{"formula": "CaPtBN", "sg": "P4/nmm", "case": "at the lattice parameters of CaNiBN", "xc": "DFT-PBEsol", "DOS within ~0.2 eV of E_F [states/eV per atom]": 0.115}
{"formula": "In2MnSnS4", "sg": "I-42m", "xc": "hybrid DFT (HSE06)", "m_h* (harmonic average over directions) [m_0]": 0.552, "largest single-site spin moment (m_max) [μB]": 4.489}
{"formula": "KLa2FeO6", "sg": "R-3", "xc": "hybrid DFT (HSE06)", "largest single-site spin moment (m_max) [μB]": 2.844}
{"formula": "Ti5Al", "sg": "Cmmm", "xc": "DFT (r2SCAN)", "DOS within ~0.2 eV of E_F [states/eV per atom]": 1.183}
{"formula": "Ba4GeS5", "sg": "I4", "xc": "hybrid DFT (HSE06)", "remark": "doubtful: it includes the strain energy of another functional's geometry", "formation energy per atom [eV per atom]": -1.83}
{"formula": "Sc3HfZr2Ni6", "sg": "C2/m", "case": "+2% biaxial strain in the (001) plane, other dimensions held", "xc": "vdW-DF3-opt1", "DOS within ~0.4 eV of E_F [states/eV per atom]": 0.903}
{"formula": "Ni5Al3", "sg": "Cmmm", "xc": "PBEsol+DMFT", "maximum long-time d-shell magnetic moment in the paramagnetic phase [μB]": 0.070, "maximum equal-time d-shell moment [μB]": 0.989, "QP mass enhancement": 1.293}
{"formula": "ordered Si0.5Ge0.5", "sg": "Fmmm", "case": "(001) plane strained biaxially by -0.5%", "xc": "r²SCAN+rVV10", "remark": "doubtful: the gap is so narrow that the bands may be crossed or inverted", "computed E_g [eV]": 0.10, "measured": "Si0.5Ge0.5 (alloy, amorphous): optical gap = 1.45 eV (film, hydrogenated a-Si,Ge:H, about 50 at.% Ge, glow discharge, Tauc plot)"}
{"formula": "ordered MgS0.2Se0.6Te0.2", "sg": "R3m", "xc": "SevenNet-l3i5 (machine-learned potential)", "formation energy per atom [eV per atom]": -1.19}
{"formula": "Zr6AlC", "sg": "R-3", "xc": "r²SCAN+D3(BJ)", "volume per atom [A^3/atom]": 20.1}
{"formula": "MgScAuCu", "sg": "F-43m", "case": "on the lattice of MgScIrCu", "xc": "DFT-PBEsol", "electron-phonon coupling strength λ": 0.363, "electronic mean free path ℓ at 300 K [nm]": 7.460}
{"formula": "BaPbZnO2Br2", "sg": "Cm", "xc": "DFT-PBEsol", "static ε_r": 17.0}
{"formula": "MgSc2HfO6", "sg": "R-3", "xc": "MACE-MPA-0 (machine-learned potential)", "volume per atom [A^3/atom]": 12.5}
{"formula": "PtCuAg2", "sg": "P4mm", "xc": "EAM (force field)", "remark": "doubtful: it relaxed to a cell whose proportions differ from the given one's by over 8%", "G_VRH [GPa]": 44.68, "Hill Young's modulus E_H [GPa]": 120.0, "elastic constant C11 [GPa]": 229.4, "elastic constant C12 [GPa]": 76.62, "elastic constant C13 [GPa]": 104.6, "elastic constant C33 [GPa]": 138.9}
{"formula": "HfVPd2Si4", "sg": "P4/mmm", "xc": "N12", "elastic constant C33 [GPa]": 225.1, "elastic constant C44 [GPa]": 19.03, "Poisson's ratio (Hill)": 0.434, "polycrystalline longitudinal sound velocity [km s⁻¹]": 5.251, "aggregate shear-wave velocity V_S [km s⁻¹]": 1.793, "θ_D from the mean sound velocity [K]": 251.1}
{"formula": "ordered Sr0.5Ca0.5PbTe0.5SeS0.5", "sg": "Pm", "xc": "hybrid DFT (HSE06)", "maximum phonon frequency at Γ (simulation cell) [cm-1]": 201.0, "ΔH_mix relative to SrCaPb2TeS3 (Pm) and SrCaPb2TeSe3 (Pm) [meV atom⁻¹]": -11.99}
{"formula": "In4GaAl3As8", "sg": "P-4m2", "xc": "DFT-PBEsol", "formation energy per atom [eV per atom]": -0.29}
{"formula": "LiCu3", "sg": "Pm-3m", "case": "+2.4% shear strain between [110] and [001]", "xc": "vdW-DF2", "lowest zone-center optical phonon frequency (negative if imaginary) [cm-1]": 129.4}
{"formula": "BeZn3TeS3", "sg": "R3m", "xc": "hybrid DFT (HSE06)", "computed E_g [eV]": 2.50}
{"formula": "Sr2RuGa", "sg": "R3m", "case": "+1.5% biaxial strain parallel to (0001), zero out-of-plane strain", "xc": "DFT-PBEsol", "DOS within ~0.2 eV of E_F [states/eV per atom]": 0.842, "average Fermi velocity [10⁵ m/s]": 3.420, "total energy per atom referenced to zero strain [meV atom⁻¹]": 5.257, "average in-plane stress (σ_xx + σ_yy)/2 (tensile > 0) [GPa]": 1.647}
{"formula": "YNbO4", "sg": "P2/c", "xc": "DFT (r2SCAN)", "m_h* (harmonic average over directions) [m_0]": 1.777}
{"formula": "Mg3GaN", "sg": "Pm-3m", "xc": "WC", "DOS within ~0.2 eV of E_F [states/eV per atom]": 0.315}
{"formula": "AsCl2Br", "sg": "P1", "case": "at 6 GPa", "xc": "HSE06+D3", "lowest zone-center optical phonon frequency (negative if imaginary) [cm-1]": 73.82}
{"formula": "Ga2Sc2AlN5", "sg": "R3m", "case": "at 9 GPa", "xc": "DFT-PBEsol", "volume per atom [A^3/atom]": 9.5}
{"formula": "TiPd5Sb", "sg": "P4/mmm", "xc": "WC", "DOS within ~0.2 eV of E_F [states/eV per atom]": 0.498}
{"formula": "Al3P2As", "sg": "Imm2", "xc": "DFT (r2SCAN)", "formation energy per atom [eV per atom]": -0.71}
{"formula": "MoCr7", "sg": "I4/mmm", "case": "(001) plane strained biaxially by -1%", "xc": "MACE-MPA-0 (machine-learned potential)", "volume per atom [A^3/atom]": 12.2}
{"formula": "CuInBr4", "sg": "I-4", "xc": "MS-PBEl", "computed minimum vertical band gap [eV]": 1.418}
{"formula": "SrCdC2N4", "sg": "R-3m", "case": "(1,1) superlattice", "xc": "hybrid DFT (HSE06)", "computed E_g [eV]": 4.02}
{"formula": "Al3InSi2O10", "sg": "Pnn2", "xc": "hybrid DFT (HSE06)", "computed E_g [eV]": 5.95}
{"formula": "ScLa", "sg": "P-6m2", "xc": "DFT (r2SCAN)", "in-plane ρλ product [10⁻¹⁶ Ω m²]": 16.28, "ρ_0λ along c [10⁻¹⁶ Ω m²]": 16.69}
{"formula": "HfTiNbSn", "sg": "P4mm", "xc": "MACE-MPA-0 (machine-learned potential)", "G_VRH [GPa]": 41.38, "Hill Young's modulus E_H [GPa]": 111.8, "elastic constant C11 [GPa]": 142.5, "elastic constant C12 [GPa]": 116.5, "elastic constant C13 [GPa]": 95.01, "elastic constant C33 [GPa]": 235.6}